- α-Ti (P63/mmc), (11-20) surface: r²SCAN molecular H2O adsorption energy (DFT, r2SCAN) -0.97 eV